Calculated properties

r2SCAN predicts that V_O + F near the interface of a-Al$_{2}$O$_{3}$ on bixbyite In$_{2}$O$_{3}$(001) (within non-crystalline Al$_{2}$O$_{3}$, 0.1 Å from interface no. 1) (remark: one site in one model; includes a wider rearrangement of the stack; not checked against measurements) has a binding energy (positive if bound) relative to a free F atom (charge +1 before and after) of 5.76 eV. r2SCAN predicts that missing O atom with F added, near the boundary of amorphous Al$_{2}$O$_{3}$ on amorphous InGaZnO$_{4}$ (within non-crystalline InGaZnO$_{4}$, 0.7 Å from interface no. 2) (remark: one site in one model; not checked against measurements) has a binding energy (positive if bound) relative to a free F atom (charge +1 before and after) of 7.65 eV. HISS gives a near-interfacial N-DB (backed by 2 Si, F added) in the Si$_{4}$O$_{5}$N$_{2}$/Si(001) stack (within non-crystalline Si$_{4}$O$_{5}$N$_{2}$, 4.5 Å from interface no. 2) (remark: one site in one model; the site was built around H, so may be tight; a lower structure may be missing; not checked against measurements) a binding energy (positive if bound) relative to a free F atom (charge 0 before and after) of 2.76 eV, a binding energy (positive if bound) relative to a free F atom (Fermi level at the VBM of Si) of 2.71 eV, a binding energy (positive if bound) relative to a free F atom (Fermi level at mid-gap of Si) of 2.01 eV and a binding energy (positive if bound) relative to a free F atom (Fermi level at the CBM of Si) of 1.30 eV. HSE06 gives near-interface Sn_Ga with added F in a-SiO$_{2}$/a-InGaZnO$_{4}$ (model 2) (within non-crystalline InGaZnO$_{4}$, 2.5 Å from interface no. 1) (remark: one site in one model; includes a wider rearrangement of the stack; not checked against measurements) a binding energy (positive if bound) relative to a free F atom (charge +1 before and after) of -0.82 eV, a binding energy (positive if bound) relative to a free F atom (Fermi level at mid-gap of amorphous InGaZnO4) of 2.34 eV and a binding energy (positive if bound) relative to a free F atom (Fermi level at the CBM of amorphous InGaZnO4) of 3.65 eV. HSE06 gives an N vacancy with added F near the interface of SiO2 on the polar faces of GaN (1.3 Å deep in GaN, interface 1, Ga-face (0001) GaN/SiO$_{2}$) (remark: one site in one model; the defect moves or rebonds away from this site; its depth differs with its charge; not checked against measurements) a binding energy (positive if bound) relative to a free F atom (charge +1 before and after) of 3.84 eV. HSE06 predicts that missing O atom with F added, near the boundary of amorphous HfO$_{2}$ on amorphous InGa$_{3}$Zn$_{2}$O$_{8}$ (within non-crystalline HfO$_{2}$, 2.0 Å from interface no. 1) (remark: one site in one model; not checked against measurements) has a binding energy (positive if bound) relative to a free F atom (charge +1 before and after) of 6.42 eV. r2SCAN predicts that an O vacancy with added F near the interface of amorphous HfO2 on amorphous In2O3 (1.0 Å into the amorphous HfO2 from interface 1) (remark: one site in one model; a lower structure may be missing; not checked against measurements) has a binding energy (positive if bound) relative to a free F atom (Fermi level at the VBM of amorphous In2O3) of 4.11 eV, a binding energy (positive if bound) relative to a free F atom (Fermi level at mid-gap of amorphous In2O3) of 4.67 eV and a binding energy (positive if bound) relative to a free F atom (Fermi level at the CBM of amorphous In2O3) of 5.24 eV. HSE06 gives missing O atom with F added, near the boundary of amorphous Al$_{2}$O$_{3}$ on amorphous InGaZn$_{4}$O$_{7}$ (within non-crystalline InGaZn$_{4}$O$_{7}$, 0.2 Å from interface no. 2) (remark: one site in one model; a lower structure may be missing; includes a wider rearrangement of the stack; not checked against measurements) a binding energy (positive if bound) relative to a free F atom (Fermi level at the VBM of amorphous InGaZn4O7) of 3.58 eV and a binding energy (positive if bound) relative to a free F atom (Fermi level at mid-gap of amorphous InGaZn4O7) of 4.81 eV. HSE06 gives an As dangling bond (backed by one Al, one Ga and one In) with added F near the interface of Al2O3 on As-terminated In0.5Ga0.5As(001) (In$_{0.5}$Ga$_{0.5}$As side of interface 2 with Al$_{2}$O$_{3}$ (lower In$_{0.5}$Ga$_{0.5}$As(001) face, As-terminated), distance 0.8 Å) (remark: one site in one model; the site was built around H, so may be tight; a lower structure may be missing; the passivant doesn't stay bonded at the defect; the defect moves or rebonds away from this site; not checked against measurements) a binding energy (positive if bound) relative to a free F atom (charge -1 before and after) of 4.44 eV and a binding energy (positive if bound) relative to a free F atom (Fermi level at the CBM of In0.5Ga0.5As) of 4.60 eV. HSE06 gives a regular Si-Si bond with added F near the interface of nitrided SiO2 on Si(001) (1.2 angstroms inside the silicon from interface 1) (remark: one site in one model; the defect moves or rebonds away from this site; not checked against measurements) a binding energy (positive if bound) relative to a free F atom (charge 0 before and after) of 3.78 eV. r2SCAN predicts that an extra F atom at the dangling bond of a C atom bound to three Si atoms near the interface in model 3 of SiO$_{2}$ on the (0001) and (000-1) faces of 4H-SiC (C-face (000$\bar{1}$) 4H-SiC under study at interface 2 with SiO$_{2}$, defect depth 0.9 Å in the 4H-SiC) (remark: one site in one model; the site was built around H, so may be tight; a lower structure may be missing; a nearby site is lower; a lower state of another sort isn't counted; not checked against measurements) has a binding energy (positive if bound) relative to a free F atom (charge -1 before and after) of 2.55 eV. HISS predicts that an O vacancy with added F near the interface of orthorhombic Hf0.5Zr0.5O2(100) on amorphous SiO2 (d = 0.3 Å from interface 1, in the o-Hf$_{0.5}$Zr$_{0.5}$O$_{2}$ region) (remark: one site in one model; not checked against measurements) has a binding energy (positive if bound) relative to a free F atom (charge +1 before and after) of 7.11 eV, a binding energy (positive if bound) relative to a free F atom (charge 0 before and after) of 4.22 eV, a binding energy (positive if bound) relative to a free F atom (charge -1 before and after) of 3.44 eV, a binding energy (positive if bound) relative to a free F atom (Fermi level at the VBM of orthorhombic Hf0.5Zr0.5O2) of 1.80 eV, a binding energy (positive if bound) relative to a free F atom (Fermi level at mid-gap of orthorhombic Hf0.5Zr0.5O2) of 5.02 eV and a binding energy (positive if bound) relative to a free F atom (Fermi level at the CBM of orthorhombic Hf0.5Zr0.5O2) of 3.06 eV. HSE06 predicts that a vacant O site with F introduced at the defect near the boundary between HfO$_{2}$ and (001)-oriented Si (0.3 Å into the amorphous HfO2 from interface 1, the upper (001) face of Si against HfO2) (remark: one site in one model; not checked against measurements) has a binding energy (positive if bound) relative to a free F atom (charge +1 before and after) of 6.19 eV. r2SCAN predicts that an O vacancy with added F near the interface of amorphous HfO2 on amorphous InGaZn4O7 (6.7 Å into the amorphous InGaZn4O7 from interface 1) (remark: one site in one model; not checked against measurements) has a binding energy (positive if bound) relative to a free F atom (charge +1 before and after) of 6.25 eV. HSE06 predicts that an O vacancy with added F near the interface of amorphous HfO2 on amorphous In3GaZn2O8 (0.0 Å into the amorphous HfO2 from interface 2) (remark: one site in one model; includes a wider rearrangement of the stack; a lower structure may be missing; not checked against measurements) has a binding energy (positive if bound) relative to a free F atom (Fermi level at the VBM of amorphous In3GaZn2O8) of 2.67 eV, a binding energy (positive if bound) relative to a free F atom (Fermi level at mid-gap of amorphous In3GaZn2O8) of 3.81 eV and a binding energy (positive if bound) relative to a free F atom (Fermi level at the CBM of amorphous In3GaZn2O8) of 4.94 eV. HISS predicts that an O vacancy with added F near the interface of La-doped HfO2/SiO2 on Si(001) (0.2 Å into the amorphous HfO2 from interface 2, the first interface of SiO2 with HfO2) (remark: one site in one model; not checked against measurements) has a binding energy (positive if bound) relative to a free F atom (charge +1 before and after) of 6.39 eV. HSE06 gives an O vacancy with added F near the interface of Al2O3 on GaN(0001) (0.8 Å into the amorphous Al2O3 from interface 1, the Ga face, (0001), of GaN against Al2O3) (remark: one site in one model; not checked against measurements) a binding energy (positive if bound) relative to a free F atom (charge +1 before and after) of 6.51 eV and a binding energy (positive if bound) relative to a free F atom (Fermi level at the CBM of GaN) of 5.12 eV. HSE06 gives missing O atom with F added, near the boundary of amorphous HfO$_{2}$ on amorphous InGaZnO$_{4}$ (within non-crystalline InGaZnO$_{4}$, 1.0 Å from interface no. 1) (remark: one site in one model; includes a wider rearrangement of the stack; a lower structure may be missing; not checked against measurements) a binding energy (positive if bound) relative to a free F atom (Fermi level at the VBM of amorphous InGaZnO4) of 1.75 eV, a binding energy (positive if bound) relative to a free F atom (Fermi level at mid-gap of amorphous InGaZnO4) of 3.06 eV and a binding energy (positive if bound) relative to a free F atom (Fermi level at the CBM of amorphous InGaZnO4) of 4.37 eV. HSE06 gives a Ge dangling bond with two Ge back bonds and one O back bond near the Ge(001)/HfO$_{2}$ interface after F addition (depth 0.3 Å in the Ge, lower (001) face against HfO$_{2}$, interface 2) (remark: one site in one model; the site was built around H, so may be tight; a lower structure may be missing; not checked against measurements) a binding energy (positive if bound) relative to a free F atom (charge 0 before and after) of 4.34 eV, a binding energy (positive if bound) relative to a free F atom (Fermi level at the VBM of Ge) of 4.34 eV, a binding energy (positive if bound) relative to a free F atom (Fermi level at mid-gap of Ge) of 4.04 eV and a binding energy (positive if bound) relative to a free F atom (Fermi level at the CBM of Ge) of 3.70 eV. r2SCAN gives a trivalent silicon center (three Si-Si back bonds) plus added fluorine near the (001) Si/Si$_{2}$N$_{2}$O boundary (1.0 angstroms inside the silicon from interface 2) (remark: one site in one model; the site was built around H, so may be tight; a lower structure may be missing; not checked against measurements) a binding energy (positive if bound) relative to a free F atom (charge 0 before and after) of 5.51 eV, a binding energy (positive if bound) relative to a free F atom (Fermi level at the VBM of Si) of 5.51 eV, a binding energy (positive if bound) relative to a free F atom (Fermi level at mid-gap of Si) of 5.51 eV and a binding energy (positive if bound) relative to a free F atom (Fermi level at the CBM of Si) of 5.42 eV. HISS predicts that missing O atom with F added, near the boundary of amorphous Al$_{2}$O$_{3}$ on amorphous In$_{3}$GaZn$_{2}$O$_{8}$ (within non-crystalline In$_{3}$GaZn$_{2}$O$_{8}$, 0.4 Å from interface no. 1) (remark: one site in one model; not checked against measurements) has a binding energy (positive if bound) relative to a free F atom (charge +1 before and after) of 6.55 eV. HISS predicts that a Si dangling bond (backed by two O and one Si) with added F near the interface of SiO2 on Si0.75Ge0.25(110) strained to Si (1.4 Å into the amorphous SiO2 from interface 1) (remark: one site in one model; the site was built around H, so may be tight; a lower structure may be missing; not checked against measurements) has a binding energy (positive if bound) relative to a free F atom (charge 0 before and after) of 6.68 eV, a binding energy (positive if bound) relative to a free F atom (Fermi level at the VBM of Si0.75Ge0.25) of 6.20 eV, a binding energy (positive if bound) relative to a free F atom (Fermi level at mid-gap of Si0.75Ge0.25) of 6.68 eV and a binding energy (positive if bound) relative to a free F atom (Fermi level at the CBM of Si0.75Ge0.25) of 6.68 eV. HISS predicts that a Si dangling bond (backed by three Si) with added F near the interface of Al2O3 on Si(001) (0.9 Å into the Si from interface 1, the upper (001) face of Si against Al2O3) (remark: one site in one model; the site was built around H, so may be tight; a lower structure may be missing; the passivant also bonds to other atoms; not checked against measurements) has a binding energy (positive if bound) relative to a free F atom (charge 0 before and after) of 5.41 eV, a binding energy (positive if bound) relative to a free F atom (Fermi level at the VBM of Si) of 5.24 eV, a binding energy (positive if bound) relative to a free F atom (Fermi level at mid-gap of Si) of 5.41 eV and a binding energy (positive if bound) relative to a free F atom (Fermi level at the CBM of Si) of 4.87 eV. HSE06 gives a Ge dangling bond (backed by three O) with added F near the interface of nitrided GeO2 on Ge(001) (5.1 Å into the amorphous GeO2 from interface 1) (remark: one site in one model; the defect moves or rebonds away from this site; the site was built around H, so may be tight; a lower structure may be missing; not checked against measurements) a binding energy (positive if bound) relative to a free F atom (Fermi level at the VBM of Ge) of 4.89 eV and a binding energy (positive if bound) relative to a free F atom (Fermi level at mid-gap of Ge) of 5.22 eV.